1. an O vacancy with added 2 H near the interface of amorphous HfO2 on amorphous SiO2 (model 2), 1.0 Å into the amorphous HfO2 from interface 1: HSE06 (remark: one site in one model; this method missed its lab check) Fermi level above the amorphous HfO2 VBM at which charge states +2 and 0 have equal formation energy 3.24 eV